Nd4Zn12PbSnGe4 [Pm] by DFT (r2SCAN) -> ρ_calc 7.61 g/cm^3, energy relative to competing phases 60 meV per atom, electronic density of states at the Fermi level N(EF) 0.16 per eV per atom
YTc2 [C2/c] by DFT (r2SCAN) -> formation energy from the elements -0.14 eV per atom
lanthanum(III) iodide [No. 167] by G0W0@r2SCAN (with r2SCAN's spin-orbit coupling added) -> minimum vertical band gap from one-shot GW with spin-orbit coupling 4.55 eV, calculated G0W0+SOC direct–fundamental gap difference 0.17 eV
TaAs2S2 [No. 166] by r2SCAN+rVV10 -> magnetic moment 0.00 μB per atom
MnAlSi (manganese aluminum silicide) [No. 129] by HSE06 with spin-orbit coupling where it matters, at 300 K -> electron density-of-states effective mass (HSE06) 5.80 m_e
Ti4VN5 (titanium vanadium nitride) [No. 87] by DFT (r2SCAN) -> ρ_calc 5.52 g/cm^3, energy relative to competing phases 7 meV per atom, cohesive energy Ec 6.55 eV per atom, electronic density of states at the Fermi level N(EF) 0.27 per eV per atom
Cs2Al2CH2Te3 [No. 13] by DFT (r2SCAN) -> formation energy from the elements -0.73 eV per atom
Cu2GaRhO4 (copper gallium rhodium oxide) [No. 164] by r2SCAN+U -> shear elastic modulus 52 GPa, tensile modulus 143 GPa
zinc-blende beryllium selenide [No. 216] by r2SCAN with the gap of HSE06, with independent particles -> film extinction coefficient at 193 nm 1.55, film refractive index at 193 nm 4.28
RbCoMn2O6 [P-31m] by r2SCAN+U -> ρ_calc 4.13 g/cm^3, energy relative to competing phases -36 meV per atom
Sn3GeS4 [R3] by r2SCANh -> formation energy from the elements -0.40 eV per atom
SbBO3 [No. 7] by hybrid DFT (HSE06) -> average volume per atom 17.0 Å3/atom